First-principles data

monoclinic C6HF2N3O6 (C2) | HSE06+D3 | density: 1.809 g/cm³ | mean distance to the nearest neighbour: 1.252 Å | lattice constant a: 9.658 Å | lattice constant b: 7.966 Å | lattice constant c: 5.984 Å | β of the conventional cell: 96.58 °